{"compound": "LaMnIn5", "space_group": "P4/mmm", "method": "DFT-PBEsol", "a-axis length [angstrom]": 4.682, "lattice constant c [angstrom]": 7.633, "ρ [g cm⁻³]": 7.620, "mean nearest-neighbor separation [angstrom]": 2.924, "mean interatomic distance between manganese and its 8 nearest neighbouring atoms [angstrom]": 2.772}
{"compound": "tetragonal Pd₂AuSn", "space_group": "P4/mmm, #123", "system": "neutral tin-site vacancy (VSn), 32-atom simulation cell, with respect to the elemental phases", "method": "DFT-HSE06", "remark": "doubtful: it includes the strain energy of another functional's geometry", "formation energy E_f [eV]": 1.29}
{"compound": "Ti3GaAl2", "system": "(100) film, about 8 Å thick ({112} on the underlying tetragonal axes), with Sn for the outermost Al", "method": "WC+SOC", "DOS near EF (about ±0.2 eV) [states/eV per atom]": 0.986}
{"compound": "MnFe2Si", "space_group": "Fm-3m", "system": "Nb substituting for Si, 1 in 8", "method": "DFT-PBEsol", "DOS near EF (about ±0.4 eV) [states/eV per atom]": 0.849, "degree of spin polarisation around EF [%]": 77.07, "M_tot per cell [μ_B]": 24.91, "maximum spin magnetic moment on a single atom [μ_B]": 2.379}
{"compound": "HfMn₂P₂", "system": "(100)-oriented film, ca. 8 Å thick, in the ordered crystal's own setting, outermost Mn sites occupied by Fe", "method": "DFT-PBEsol", "mean nearest-neighbor separation [angstrom]": 2.267, "geometric thickness (center to center of the outermost atoms) [angstrom]": 5.896, "substituent–host nearest-neighbor distance in the film [angstrom]": 2.119}
{"compound": "orthorhombic Fe₅Al₂Si", "space_group": "Fmmm, #69", "method": "DFT-PBEsol", "remark": "doubtful: the average over energy may be far from the value at the Fermi level itself, and can even change the other way", "DOS near EF (about ±0.4 eV) [states/eV per atom]": 0.758}
{"compound": "ScHfTe4", "space_group": "P2/m", "method": "rVV10", "DOS near EF (about ±0.4 eV) [states/eV per atom]": 0.422}
{"compound": "Bi4Ge3O12", "space_group": "I-43d", "system": "In substituting for Ge, 1 in 6", "method": "TASK", "M_tot per cell [μ_B]": 1, "maximum spin magnetic moment on a single atom [μ_B]": 0.067}